Calculated properties

| formula | space group | functional | index of refraction at 589 nm for light polarized 13° from the c-axis | refractive index for 589 nm light polarised at an angle of 21° to the a-axis | refractive index for 589 nm light polarised parallel to the b-axis |
|---|---|---|---|---|---|
| C₉H₈MgN₂O₆ | #9 | r²SCAN+rVV10 shifted to the HSE06 gap | 1.58 | 1.85 | 1.95 |